monoclinic Hf$_3$ZrNi$_4$Ga$_2$Sb$_2$ (space group C2) by PET-OMat-S (machine-learned potential) => energy of formation -0.66 eV/atom
tetragonal Mg$_4$Au$_3$Ga intermetallic (space group P4/mmm), substitutional Zn on the Ga site (ZnGa), substituted fraction x = 1/4 by r²SCAN => lattice constant a 3.260 Å, lattice constant c 13.32 Å, mean distance from the doped site to its 14 nearest neighbours 3.064 Å, change in volume per atom -0.651 %
cubic francium copper fluoride Fr$_2$CuF$_6$ (space group Fm$\bar{3}$m) by r2SCAN+rVV10 (remark: doubtful: the cells may differ in a second way, such as a distortion that only some of them made, so their differences needn't come from the stated change) => density of states within about 0.4 eV of the Fermi level 0.312 states/eV per atom
L12 UPb$_3$ by BLYP (remark: not the ground state) => density of states within about 0.4 eV of the Fermi level 1.864 states/eV per atom, spin polarisation near the Fermi level 58.04 %, largest spin moment on one atom 2.200 μB; vs experiment: ordered moment 1.7 μB (AuCu3 type, for U, neutron diffraction or Mössbauer)
Y2Ag (space group P-62m) by HSE06 => density of states within about 0.4 eV of the Fermi level 0.537 states/eV per atom
tetragonal barium rhodium silver nitride Ba$_2$RhAgN (space group P4/mmm), substitutional O on the N site (ON), substituted fraction x = 1/6 by r2SCAN+rVV10 => density of states within about 0.4 eV of the Fermi level 0.386 states/eV per atom
CuGeP2, (110) film, about 8 Å thick (on the ordered crystal's own axes), with Sb for the outermost P by HISS (remark: doubtful) => electron affinity 5.04 eV
orthorhombic gold indium antimonide Au$_3$In$_5$Sb (space group Imm2), (010) facet, 13.9 Å slab by LDA (remark: doubtful: it includes the strain energy of another functional's geometry) => surface energy 0.89 J/m2